Simulation summary

compound  symmetry  method  E_f [eV atom⁻¹]
W3Si5C8  #156  r2SCAN  0.12
Ba4Pt  Pm-3m  r2SCAN  -0.42